According to HSE06, ZnGa<sub>2</sub>GeN<sub>4</sub> (I-42m, No. 121) has a N<sub>v</sub>*K* (electrons, HSE06) of 1, a minimum eigenvalue of the electron effective mass tensor at the HSE06 level of 0.20 mₑ, a maximum eigenvalue of the electron effective mass tensor at the HSE06 level of 0.21 mₑ, a HSE06 minimum direct CB1–CB2 splitting near the CBM of 1.41 eV, an assured electron complexity factor (HSE06) of 1 and an assured DOS mass m<sub>d</sub>* for electrons from HSE06 of 0.20 mₑ.

At the HSE06 level, ScAsSe2S (Pnma) shows a N<sub>v</sub>*K* (electrons, HSE06) of 3, a minimum eigenvalue of the electron effective mass tensor at the HSE06 level of 0.28 mₑ, a maximum eigenvalue of the electron effective mass tensor at the HSE06 level of 2.18 mₑ, a HSE06 minimum direct CB1–CB2 splitting near the CBM of 0.00 eV, an assured electron complexity factor (HSE06) of 3 and an assured DOS mass m<sub>d</sub>* for electrons from HSE06 of 1.35 mₑ.

At the HSE06 level, ZnAlAsSe (P3m1) shows a N<sub>v</sub>*K* (electrons, HSE06) of 1, a minimum eigenvalue of the electron effective mass tensor at the HSE06 level of 0.14 mₑ, a maximum eigenvalue of the electron effective mass tensor at the HSE06 level of 0.18 mₑ, a HSE06 minimum direct CB1–CB2 splitting near the CBM of 0.67 eV, an assured electron complexity factor (HSE06) of 1 and an assured DOS mass m<sub>d</sub>* for electrons from HSE06 of 0.16 mₑ.

According to HSE06, Be<sub>3</sub>SiAs<sub>2</sub>Se<sub>2</sub> (Pmc2<sub>1</sub>, No. 26) has a N<sub>v</sub>*K* (electrons, HSE06) of 4.1, a minimum eigenvalue of the electron effective mass tensor at the HSE06 level of 0.21 mₑ, a maximum eigenvalue of the electron effective mass tensor at the HSE06 level of 1.25 mₑ, a HSE06 minimum direct CB1–CB2 splitting near the CBM of 0.17 eV, an assured electron complexity factor (HSE06) of 2.8 and an assured DOS mass m<sub>d</sub>* for electrons from HSE06 of 0.65 mₑ.